Calculated properties

We ran r2SCAN on ZrTi2PbS6 [P4/mmm] (remark: doubtful) and found that its electronic DOS in a window of about ±0.2 eV centered on the Fermi energy is 0.478 states/eV per atom.